Computed values

Y<sub>3</sub>Ir<sub>2</sub>PtZn<sub>3</sub> (space group P-62m)
functional: r2SCAN
unscreened Drude plasma frequency ħω_p: 3.65 eV
minimum Drude plasma frequency over polarization directions: 3.29 eV
first (lowest) plasmon energy: 14.02 eV
Q<sub>LSP</sub> (−ε′/ε″) at 633 nm: 0.40
solar absorptance of an opaque sample: 38 %
fraction of daylight transmitted by a 10-nm-thick film: 26 %

Ba2LaYSe4 (space group P2/m)
functional: r2SCAN+rVV10
reflectance at a wavelength of 450 nm: 10 %
reflectance at a wavelength of 550 nm: 5 %
reflectance at a wavelength of 633 nm: 10 %
reflectance at a wavelength of 650 nm: 11 %

SrCu<sub>2</sub>In<sub>5</sub> (space group Immm)
functional: r2SCAN
unscreened Drude plasma frequency ħω_p: 4.99 eV
minimum Drude plasma frequency over polarization directions: 4.33 eV
first (lowest) plasmon energy: 11.42 eV
Q<sub>LSP</sub> (−ε′/ε″) at 633 nm: 0.64
solar absorptance of an opaque sample: 30 %
fraction of daylight transmitted by a 10-nm-thick film: 16 %

CuPt<sub>2</sub>Se<sub>4</sub> (space group Fd-3m)
functional: r2SCAN
n(Cu 3d) per atom summed over filled states: 9.7
E<sub>F</sub>-referenced center of mass of the occupied Cu 3d partial DOS: -2.91 eV
n(Pt 5d) per atom summed over filled states: 8.5
E<sub>F</sub>-referenced center of mass of the occupied Pt 5d partial DOS: -4.49 eV
n(Se 4p) per atom summed over filled states: 4.4
E<sub>F</sub>-referenced center of mass of the occupied Se 4p partial DOS: -4.56 eV

La<sub>2</sub>TiPd<sub>3</sub>Sb<sub>4</sub> (space group P-4m2)
functional: r2SCAN
magnetic moment per atom: 0.17 Bohr magnetons per atom

HfMnCo<sub>2</sub> (space group P4/mmm)
functional: r2SCAN
formation enthalpy: -0.33 eV per atom

RbNa<sub>2</sub>As (space group Pmmn)
functional: r2SCAN + SOC
spin-orbit-induced spin splitting in the valence band: 0.00 meV
valence-band spin-splitting coefficient α: 0.00 eV Å
magnitude of the conduction-band spin splitting: 0.00 meV
SOC-induced spin-splitting parameter α (conduction band): 0.00 eV Å

HfZr2Si2 (space group P4/mbm)
functional: r2SCAN
reflectance at a wavelength of 450 nm: 42 %
reflectance at a wavelength of 550 nm: 48 %
reflectance at a wavelength of 633 nm: 51 %
reflectance at a wavelength of 650 nm: 50 %

Y<sub>5</sub>ScRu<sub>6</sub> (space group Immm)
functional: r2SCAN
imaginary part of the interband dielectric function at 0.5 eV: 33
imaginary part of the interband dielectric function at 0.75 eV: 12
imaginary part of the interband dielectric function at 1 eV: 5.9
imaginary part of the interband dielectric function at 1.25 eV: 7.9
imaginary part of the interband dielectric function at 1.5 eV: 8.3
imaginary part of the interband dielectric function at 2 eV: 11

Zn<sub>4</sub>Se<sub>3</sub>S (space group R3m)
functional: HSE06
theoretical band gap: 2.48 eV

Cu<sub>6</sub>RhF<sub>12</sub> (space group R-3)
functional: r2SCAN+U
average net Bader charge per Cu atom: 1.15 e
average net Bader charge per Rh atom: 1.65 e
average net Bader charge per F atom: -0.71 e

LaYPd<sub>4</sub> (space group F-43m)
functional: r2SCAN
reflectance at a wavelength of 450 nm: 53 %
reflectance at a wavelength of 550 nm: 53 %
reflectance at a wavelength of 633 nm: 58 %
reflectance at a wavelength of 650 nm: 61 %